First-principles data

| crystal | space group | case | theory | result |
|---|---|---|---|---|
| IrRu₁₁O₄₈ | #5 | - | r2SCAN+rVV10 | bulk modulus 17 GPa |
| Sr6HfO8 | Fm-3m | - | r2SCAN0 | static ε_r 12 |
| VCa₁₅Sr₈Sb₁₆ | #8 | - | HSEsol | magnetic moment 0.1 μ_B/atom |
| perovskite CrNdO₃ | - | element: Cr | PBEsol+U+V | mean U_LR 6.45 eV; linear-response inter-site V averaged over the ligands 0.92 eV; d-projected weight at the valence-band maximum (VBM) within PBEsol+U+V 17 % |
| ZnBa₂TeO₆ | #225 | (110) facet | DFT-PBEsol | specific surface energy 1.0 J m⁻² |
| FeAl3 | P42/mnm | - | DFT-r2SCAN | volume 15 A^3/atom |
| BaLiN | #131 | (100) facet | DFT-r2SCAN | specific surface energy 0.6 J m⁻² |
| Be₁₆Hg₁₆Te₃₁Se | #5 | - | HSEsol | volume 27 A^3/atom |